First-principles data

Compound & Symmetry & Functional & Remark & E$_{f}$ [eV per atom] \\
\hline
C$_{6}$H$_{6}$ClN & P2$_{1}$/m & rVV10 & - & -0.14 \\
Ba$_{2}$HfS$_{4}$ & Pbam & PET-OMAD-S (machine-learned potential) & - & -1.91 \\
BiVO$_{4}$ & Cmcm & PBEsol & - & -2.00 \\
TiNiCl6 & P-31m & HSE06 & doubtful: it includes the strain energy of another functional's geometry & -1.45 \\
YZnSn & P6$_{3}$/mmc & r2SCAN+SOC & - & -0.70 \\
LaAlOSe$_{2}$ & P4/nmm & MACE-MPA-0 (machine-learned potential) & - & -1.98 \\
WAl$_{5}$ & R32 & LAK & doubtful: it includes the strain energy of another functional's geometry & -0.16 \\
TaMnCu$_{6}$ & P4/mmm & HSE06 & doubtful: it includes the strain energy of another functional's geometry & 0.20 \\
PtRuNi$_{2}$Al$_{4}$ & Amm2 & MACE-MPA-0 (machine-learned potential) & - & -0.76 \\
HfIr5Al4 & P4/mmm & HSE06 & doubtful: it includes the strain energy of another functional's geometry & -1.20 \\
Ti3Fe4In & P4/mmm & r2SCAN & - & -0.06 \\
Ge$_{2}$Sb$_{2}$Se$_{5}$ & P3m1 & r2SCAN+rVV10 & - & -0.18 \\